Computed values

A neutral H interstitial in Ge2Sb4STe7 [Cm] (42-atom cell, from the pure elements) was studied in r2SCAN+rVV10 (remark: doubtful: it includes the strain energy of another functional's geometry), where its formation energy equals 0.4 eV. A neutral Au-on-S antisite defect (AuS) in AuMn2S4 [#227] (pure-element reservoirs, 28-atom supercell) was studied in DFT (PBEsol), where its formation energy equals 2.1 eV.